3C-GaP, uniaxially strained by -2% along [110] by GW (G₀W₀@PBE) => calculated smallest direct gap 2.695 eV; vs observed: unstrained GaP (zincblende, F-43m): smallest direct gap = 2.78 eV (300 K, at zone centre)
C$_2$InSc$_6$Sn (Fm$\bar{3}$m), uniaxially strained by -1% along [110] by PBE => calculated band gap 0.0 eV
BiIn2GaSe6 (R3), +5.4% shear strain between [11-20] and [0001] by PBE0@PBE => calculated smallest direct gap 2.088 eV
CsO$_9$W$_3$ (P6/mmm), uniaxially strained by -1% along [0001] by PBE => density of states within about 0.4 eV of the Fermi energy 0.123 states/eV per atom